Simulation summary

| compound | space group | case | theory | remark | result |
|---|---|---|---|---|---|
| Ag2SiS3 | P21/c, no. 14 | Pt at the Ag position (4-fold site), on 1 of 8 sublattice sites | DFT (PBEsol) | doubtful | net magnetic moment of the simulation cell (spin only) 0.499 μ_B; maximum site-projected spin moment 0.146 μ_B |
| SrAgTaS4 | P21/m, no. 11 | - | hybrid DFT (HSE06) | doubtful: it relaxed to a cell whose proportions differ from the given one's by over 8% | theoretical minimum vertical band gap 3.334 eV |
| Ni | Fm-3m | Sc substituting for Ni, 1 in 27 | DFT (PBEsol) | - | substitutional energy -0.99 eV |
| hexagonal ZnIn2S4 | P-3m1 | As substituting for S (site 1 of 4), 1 in 24 | r2SCAN+D3(BJ) | doubtful: the cells may differ in a second way, such as a distortion that only some of them made, so their differences needn't come from the stated change | net magnetic moment of the simulation cell (spin only) 0.962 μ_B; maximum site-projected spin moment 0.170 μ_B |
| Ni2Si3 | P63/mmc, no. 194 | neutral Si vacancy defect (6-fold site), supercell size: 40 atoms, chemical potential limit: Si-rich | rMS-RPBEl | doubtful: it includes the strain energy of another functional's geometry | formation energy 2.65 eV |
| Hf3Zr2S6Te4 | P1, no. 1 | - | HSE06+D3(BJ) | - | electronic density of states near the Fermi level (within about 0.4 eV) 0.145 states/eV per atom |
| ScIn4N5 (010) | Cm, no. 8 | t_film = 3.5 Å | optB88-vdW | - | ionization potential 4.72 eV |
| ZrPd2Cu | - | thin (100)-oriented layer, ~8 Å thick ({110} of the parent tetragonal lattice), outermost Cu replaced by Au | hybrid DFT (HSE06) | - | work function Φ 4.18 eV |
| Hf2PtAu | - | thin (001)-oriented layer, slab thickness of about 13 Å, surface indexed in the ordered cell | DFT (r2SCAN) | - | electronic density of states near the Fermi level (within about 0.2 eV) 0.557 states/eV per atom |
| In6N3PAs2 | Cm, no. 8 | C at the N position (site 2 of 3), on 1 of 9 sublattice sites | SevenNet-0 (machine-learned potential) | - | substitutional energy 1.62 eV |
| VNiGa (11-20) | P-6m2, no. 187 | t_film = 10.1 Å | hybrid DFT (HSE06) | - | work function Φ 4.68 eV |
| Nb6C3N | R3, no. 146 | neutral C vacancy defect (site 2 of 3), supercell size: 40 atoms | DFT (r2SCAN) | - | average outward displacement of the defect's nearest neighbors 0.021 Å; largest displacement of a host atom 0.133 Å |